- TaSnSe4 [P2/m]: r²SCAN+D3(BJ) mean distance from the Sn site to its 6 nearest neighbours 2.742 Å